## zinc-blende GaAs [No. 216], point defect Ti_i, charge +1, 3 unpaired electrons
DFT-HSE06 results
on-site IFC of Ti (isotropic): 7.7 eV/Å²